Computed values

* tetragonal Na3SbS4 (P-421c): r²SCAN ρ 2.84 g/cm3, ΔE vs. competing phases -15 meV atom⁻¹, crystal binding energy relative to isolated atoms 3.14 eV atom⁻¹